DFT results

monoclinic ordered TiS1.5Se0.5 in Pm by r²SCAN+D3(BJ) => ΔHf -1.51 eV atom⁻¹
fluorite-type PbO2 by rev-vdW-DF2 => ΔHf -0.91 eV atom⁻¹ [lab value: PbO2 (tetragonal, P42/mnm): formation enthalpy -277 kJ/mol]